PBE0-D3(BJ)//ωB97X-D3(BJ) run on gas-phase ion-pair formation e⁻ + CH2=NH → CH2⁺ + NH⁻ + e⁻, parent molecule: methanimine (remark: not checked against measurements) finished: thermochemical reaction threshold ΔE(0 K) = 16.78 eV
HSE06 hybrid DFT run on HfO2 in No. 29, Ag interstitial defect, in the lowest form on its migration path (remark: a rival form or path lies close; not checked against measurements) finished: relaxation volume for q = +1, E_F at the VBM = 17.8 Å^3, defect relaxation volume in charge state +1 at E_F = E_CBM = 19.2 Å^3
r2SCAN+rVV10 run on 3-hexyne adsorbed on bare Ru(0001), coverage 0.99 per nm², intact finished: surface preparation energy (distortion to the adsorption geometry) = 0.26 eV, molecular deformation energy on adsorption = 3.51 eV, ΔE_int of the deformed adsorbate and slab = -7.35 eV, non-local van der Waals contribution to the adsorption energy = -0.71 eV
DD-PBE0 on r2SCAN geometries run on La interstitial in a-Al2SiO5, charge 0, mean over cells' lowest sites (remark: not checked against measurements; a learned potential made the glass; charge or spin leaves the guest in some cells) finished: solution energy with a gas-phase La atom as reference = -4.33 eV
r2SCAN-D4//ωB97X-D3(BJ) run on electron-impact cracking of CH2FCF3 gas to CF3⁺ + CH2F + 2e⁻, parent molecule: 1,1,1,2-tetrafluoroethane finished: thermochemical reaction threshold ΔE(0 K) = 12.92 eV
HSE06 hybrid DFT run on beta-SiC, Er substituting for Si (remark: not checked against measurements) finished: zero-phonon line energy E_ZPL for capture of an electron by the defect with charge 0 = 1.34 eV, Franck–Condon shift for electron capture at charge 0 = 0.52 eV, mean phonon energy E_ph for capture of an electron by the 0 charge state = 72 meV, lower limit of the Huang-Rhys parameter for electron capture at q = 0 = 7.2, classical barrier for electron capture by multiphonon emission at a center of charge 0 = 0.32 eV, photoluminescence peak energy for radiative recombination of a conduction-band electron with the defect in charge state 0 = 0.82 eV
PBEsol + non-self-consistent spin-orbit coupling on rescaled r2SCAN geometries run on NbAs in No. 109, free-standing wire, 0.62 nm across and running along [100],, 6 atoms per repeat, as Nb3As3, 300 K, current along the wire (remark: not checked against measurements) finished: ballistic Landauer conductance = 4.97 G₀, ballistic conductance normalised to cross-sectional area = 1.28 ×10¹⁵ S/m², specific ballistic conductance (G/A) divided by its bulk value = 27.5, conductivity ratio σ/σ_bulk assuming equal, constant relaxation times = 32.9
RPBE on r2SCAN+rVV10 geometries run on K adatom on free-standing single-layer hexagonal BN with a four-atom vacancy (one N plus its three nearest neighbours) whose 6 rim atoms are singly H-terminated (remark: not checked against measurements) finished: out-of-plane migration barrier through the layer from the landing site = 1.71 eV